First-principles data

* the reaction H2* + F* → HF* + H* on Si-terminated ZrSi2(021) (axes c < a < b): harmonic transition-state theory on rev-vdW-DF2 (remark: this method missed its lab check on barriers) log10 of the forward rate constant in site⁻¹ s⁻¹ at 200 °C and unit coverages 1.2, log10 of the forward rate constant in site⁻¹ s⁻¹ at 300 °C and unit coverages 3.2, log10 of the forward rate constant in site⁻¹ s⁻¹ at 400 °C and unit coverages 4.7, log10 of the backward rate constant in site⁻¹ s⁻¹ at 300 °C and unit coverages 8.4
* acac* + NH<sub>3</sub>* → Hacac* + NH<sub>2</sub>* on Ir(100), Hacac: acetylacetone (enol), acac: acetylacetonate: harmonic transition-state theory on r2SCAN+rVV10//rev-vdW-DF2 (remark: the same calculation in rev-vdW-DF2 missed its lab check on barriers) log10 of the forward rate constant in site⁻¹ s⁻¹ at 200 °C and unit coverages 1.5, log10 of the forward rate constant in site⁻¹ s⁻¹ at 300 °C and unit coverages 3.3, log10 of the forward rate constant in site⁻¹ s⁻¹ at 400 °C and unit coverages 4.6, log10 of the backward rate constant in site⁻¹ s⁻¹ at 300 °C and unit coverages 2.6
* Rh(100): SiH<sub>3</sub>OC(CF<sub>3</sub>)(CHC(CF<sub>3</sub>)(O))* -> SiH<sub>2</sub>OC(CF<sub>3</sub>)(CHC(CF<sub>3</sub>)(O))* + H*: harmonic transition-state theory on RPBE//rev-vdW-DF2 (remark: it probably has a faster way to split; the saddle is mainly another motion than the bond's breaking) log10(k<sub>1</sub>/s⁻¹), forward step, T = 200 °C 11.6, log10(k<sub>1</sub>/s⁻¹), forward step, T = 300 °C 11.9, log10(k<sub>1</sub>/s⁻¹), forward step, T = 400 °C 12.1, log10 of the backward rate constant in site⁻¹ s⁻¹ at 300 °C and unit coverages 2.2, log10 of the reaction probability per gas-surface collision at 300 °C -4.5
* reaction HfCp2Cl2* → Hf(cyclo[CCHCHCHCH])CpCl2* + H* on Si-terminated HfSi(210) (axes b < c < a): harmonic transition-state theory on optB88-vdW//rev-vdW-DF2 (remark: the same calculation in rev-vdW-DF2 missed its lab check on barriers) log10(k<sub>1</sub>/s⁻¹), forward step, T = 200 °C 5.3, log10(k<sub>1</sub>/s⁻¹), forward step, T = 300 °C 6.6, log10(k<sub>1</sub>/s⁻¹), forward step, T = 400 °C 7.5, log10 of the reaction probability per gas-surface collision at 300 °C 0.0
* Ni–ligand bond scission in Ni(CH<sub>3</sub>N(CH<sub>2</sub>)CH<sub>2</sub>CH<sub>2</sub>N(CH<sub>3</sub>)CH<sub>3</sub>)* forming Ni* and CH<sub>3</sub>N(CH<sub>2</sub>)CH<sub>2</sub>CH<sub>2</sub>N(CH<sub>3</sub>)CH<sub>3</sub>* on NiAl(100) with Al termination: harmonic transition-state theory on RPBE//rev-vdW-DF2 (remark: the barrier may be far too high, as the top wasn't joined to the reactant; no saddle, as the path falls straight to the products) log10(k<sub>1</sub>/s⁻¹), forward step, T = 200 °C 6.5, log10(k<sub>1</sub>/s⁻¹), forward step, T = 300 °C 7.7, log10(k<sub>1</sub>/s⁻¹), forward step, T = 400 °C 8.5, log10 of the backward rate constant in site⁻¹ s⁻¹ at 300 °C and unit coverages 10.3
* reaction Mo(C6H6)2* → Mo(cyclo[CCHCHCHCHCH])(C6H6)* + H* on Si-terminated tetragonal MoSi2(112) precovered with 3.6 N(CH3)2 per nm², surface cell area 1.65 nm²: harmonic transition-state theory on optB88-vdW//rev-vdW-DF2 (remark: the same calculation in rev-vdW-DF2 missed its lab check on clean surfaces' barriers; the surface itself rearranges; may be too fast, as any rise to the separated fragments isn't counted) log10(k<sub>1</sub>/s⁻¹), forward step, T = 200 °C -3.0, log10(k<sub>1</sub>/s⁻¹), forward step, T = 300 °C -0.4, log10(k<sub>1</sub>/s⁻¹), forward step, T = 400 °C 1.5, common logarithm of the reaction probability per surface collision from the gas phase at 300 °C, layer blocking not included -9.2
* the reaction Mo(NH)I3* → MoNI3* + H* on Mo/N-terminated β-Mo2N(001): harmonic transition-state theory on optB88-vdW//rev-vdW-DF2 (remark: the same calculation in rev-vdW-DF2 missed its lab check on barriers; the program warned about an electronic state; further bonds break past the saddle) log10(k<sub>1</sub>/s⁻¹), forward step, T = 200 °C 3.5, log10(k<sub>1</sub>/s⁻¹), forward step, T = 300 °C 5.2, log10(k<sub>1</sub>/s⁻¹), forward step, T = 400 °C 6.4, log10 of the backward rate constant in site⁻¹ s⁻¹ at 300 °C and unit coverages 2.1
* the reaction OCFO* → CO2* + F* on Cu(111): harmonic transition-state theory on r2SCAN+rVV10//rev-vdW-DF2 (remark: the same calculation in rev-vdW-DF2 missed its lab check on barriers) log10(k<sub>1</sub>/s⁻¹), forward step, T = 200 °C 7.6, log10(k<sub>1</sub>/s⁻¹), forward step, T = 300 °C 8.7, log10(k<sub>1</sub>/s⁻¹), forward step, T = 400 °C 9.5, log10 of the backward rate constant in site⁻¹ s⁻¹ at 300 °C and unit coverages 5.3